* orthorhombic PdCu$_5$ (Cmmm), Cd substituting for Cu (site 1 of 3), 1 in 30: hybrid DFT (HSE06) electronic density of states near the Fermi level (within about 0.4 eV) 0.223 states/eV per atom
* Mg2Zr2Cd (I4/mmm): SG4 electronic density of states near the Fermi level (within about 0.4 eV) 0.857 states/eV per atom
* rhombohedral ZrWTi$_3$C$_5$ (R3m), neutral C vacancy defect (site 1 of 5), 40-atom cell: DFT (PBEsol) electronic density of states near the Fermi level (within about 0.4 eV) 0.282 states/eV per atom
* orthorhombic Fe$_3$Pd$_{13}$ (Amm2), Ag substituting for Pd (site 3 of 7), 1 in 26: HSEsol electronic density of states near the Fermi level (within about 0.4 eV) 0.425 states/eV per atom, spin polarisation near the Fermi level -47.82 %, largest single-site spin moment (m$_{max}$) 3.823 μ_B
* orthorhombic Rb$_2$AgBr$_3$Cl (Amm2), Se substituting for Cl, 12.5% Se: DFT (PBEsol) electronic density of states near the Fermi level (within about 0.4 eV) 0.263 states/eV per atom
* trigonal Ti$_4$Si$_2$CN (P$\bar{3}$m1), neutral N vacancy defect, 32-atom cell: DFT (r2SCAN) electronic density of states near the Fermi level (within about 0.4 eV) 0.457 states/eV per atom
* Ni3Cu4 (I4/mmm), neutral H interstitial, 35-atom cell: DFT (r2SCAN) electronic density of states near the Fermi level (within about 0.4 eV) 0.752 states/eV per atom, spin polarisation near the Fermi level -36.96 %, cell spin magnetic moment 5.868 μ_B, largest single-site spin moment (m$_{max}$) 0.674 μ_B
* hexagonal Ti$_2$PBi (P6$_3$/mmc), neutral H interstitial, 32-atom cell: r2SCAN+D3(BJ)+SOC electronic density of states near the Fermi level (within about 0.4 eV) 0.474 states/eV per atom
* hexagonal Y$_2$AuCuSi$_2$ (P$\bar{6}$m2), Pt substituting for Cu, 1 in 4: SOGGA electronic density of states near the Fermi level (within about 0.4 eV) 0.443 states/eV per atom
* monoclinic Fe$_5$Sn (P2/m): SOGGA electronic density of states near the Fermi level (within about 0.4 eV) 0.883 states/eV per atom, spin polarisation near the Fermi level -0.22 %, largest single-site spin moment (m$_{max}$) 2.446 μ_B
* tetragonal Ca$_2$Pd$_4$InSb$_3$ (P$\bar{4}$m2): rev-vdW-DF2 electronic density of states near the Fermi level (within about 0.4 eV) 0.499 states/eV per atom
* Ti2Pt9Ge (P4/mmm): hybrid DFT (HSE06) (remark: doubtful: the average over energy may be far from the value at the Fermi level itself, and can even change the other way) electronic density of states near the Fermi level (within about 0.4 eV) 0.265 states/eV per atom
* BaRh3Ge2 (P6/mmm), Y substituting for Ba, 1 in 6: HISS electronic density of states near the Fermi level (within about 0.4 eV) 0.243 states/eV per atom
* trigonal Hf$_3$Ta$_2$S$_3$Se$_7$ (P3m1): HSE06+D3(BJ) electronic density of states near the Fermi level (within about 0.4 eV) 0.256 states/eV per atom
* tetragonal Fe$_5$GaP (P4/mmm), Co substituting for Fe (12-fold site), 1 in 20: DFT (PBEsol) electronic density of states near the Fermi level (within about 0.4 eV) 0.868 states/eV per atom, spin polarisation near the Fermi level -63.93 %, cell spin magnetic moment 38.66 μ_B, largest single-site spin moment (m$_{max}$) 2.379 μ_B
* rhombohedral Sn$_7$Ge$_2$Si$_5$ (R3m), As substituting for Ge (next to 1 Si and 3 Sn), 1 in 6: rev-vdW-DF2 electronic density of states near the Fermi level (within about 0.4 eV) 0.187 states/eV per atom
* triclinic Sr$_3$Zn$_3$Al (P$\bar{1}$): HISS electronic density of states near the Fermi level (within about 0.4 eV) 0.547 states/eV per atom
* tetragonal AuGa$_2$Se$_4$ (P$\bar{4}$2m), neutral native Ga interstitial, 28-atom cell: r2SCAN+rVV10 electronic density of states near the Fermi level (within about 0.4 eV) 0.228 states/eV per atom
* rhombohedral Y$_8$C$_3$NSe$_4$ (R$\bar{3}$m), Cl substituting for Se (site 1 of 2), 1 in 8: r2SCAN+D3(BJ)-ATM electronic density of states near the Fermi level (within about 0.4 eV) 0.211 states/eV per atom
* orthorhombic SnSi$_3$C$_2$Ge$_2$ (Fmm2), neutral Li interstitial, 32-atom cell: DFT (r2SCAN) (remark: doubtful: the cells may differ in a second way, such as a distortion that only some of them made, so their differences needn't come from the stated change) electronic density of states near the Fermi level (within about 0.4 eV) 0.218 states/eV per atom
* filled β-Mn-type Mo$_3$Ni$_2$N, neutral N vacancy defect, 24-atom cell: DFT (PBEsol) electronic density of states near the Fermi level (within about 0.4 eV) 0.771 states/eV per atom
* trigonal TaNb$_2$CN$_2$ (P3m1), neutral Nb vacancy defect (site 1 of 4), 48-atom cell: r2SCAN+SOC electronic density of states near the Fermi level (within about 0.4 eV) 0.300 states/eV per atom
* tetragonal Nb$_4$N$_3$, Co substituting for Nb (4-fold site), 5% Co: DFT (PBEsol) electronic density of states near the Fermi level (within about 0.4 eV) 0.425 states/eV per atom, spin polarisation near the Fermi level -4.74 %, cell spin magnetic moment 1.5 μ_B, largest single-site spin moment (m$_{max}$) 1.292 μ_B
* tetragonal V$_3$Cu$_2$ (I4/mmm), Ni substituting for Cu, 1 in 10: DFT (r2SCAN) electronic density of states near the Fermi level (within about 0.4 eV) 0.756 states/eV per atom
* tetragonal W$_3$Si$_4$ (I4/mmm), Zn substituting for Si (10-fold site), 2.78% Zn: rev-vdW-DF2 electronic density of states near the Fermi level (within about 0.4 eV) 0.239 states/eV per atom
* orthorhombic IrRh$_3$ (Pmmm), neutral Ir-on-Rh antisite (next to 2 Ir and 10 Rh), 32-atom cell: hybrid DFT (HSE06) electronic density of states near the Fermi level (within about 0.4 eV) 0.888 states/eV per atom
* cubic Ti$_2$WAl (Fm$\bar{3}$m), Zr substituting for Ti, 1 in 16: hybrid DFT (HSE06) electronic density of states near the Fermi level (within about 0.4 eV) 0.501 states/eV per atom
* monoclinic Pd$_4$Cu$_3$Sn$_2$ (C2/m), neutral Sn vacancy defect, 36-atom cell: r2SCAN+D3(BJ)-ATM electronic density of states near the Fermi level (within about 0.4 eV) 0.320 states/eV per atom
* tetragonal TiTaNbRu$_3$ (P4mm), Zr substituting for Ta, 1 in 4: r2SCAN+rVV10 electronic density of states near the Fermi level (within about 0.4 eV) 0.729 states/eV per atom
* orthorhombic MgY$_2$Rh$_4$P$_3$ (C222), Hf substituting for Y, 1 in 6: DFT (PBEsol) (remark: doubtful: it relaxed to a cell whose proportions differ from the given one's by over 8%) electronic density of states near the Fermi level (within about 0.4 eV) 0.460 states/eV per atom
* LaScZrPt2 (F222): DFT (PBEsol) electronic density of states near the Fermi level (within about 0.4 eV) 0.809 states/eV per atom, G$_{Hill}$ 28.98 GPa, Young's modulus (Voigt–Reuss–Hill average) 80.16 GPa, VRH Poisson's ratio 0.383, polycrystalline longitudinal elastic wave velocity v$_l$ 3.947 km s⁻¹, transverse acoustic velocity v$_T$ in polycrystalline form 1.717 km s⁻¹
* tetragonal SnSi$_4$CGe$_4$ (I$\bar{4}$m2): GFN1-xTB (tight binding) electronic density of states near the Fermi level (within about 0.4 eV) 0.112 states/eV per atom